compound & symmetry & system & method & remark & result \\
\hline
monoclinic HfO2 & P21/c & La on Hf's site next to interstitial H, net spin 1 μB at charge -1 and 0 μB at charge -2, in a metastable form at charge -1 & HISS & one charge is never the lowest (negative U); the host also self-traps holes; such barriers missed their lab check, and real ones can be far lower & Marcus-theory energy barrier to hole capture, initial charge -2 0.16 eV \\
diamond cubic Si & Fd-3m & Pt on Si's site, net spin 0 μB at charge 0 and 1 μB at charge -1 & DFT (r2SCAN) & the spin is unsure; other motions may carry the capture; the carrier changes its orbital on the way; such barriers missed their lab check, and real ones can be far lower & Marcus-theory energy barrier to hole capture, initial charge -1 0.72 eV \\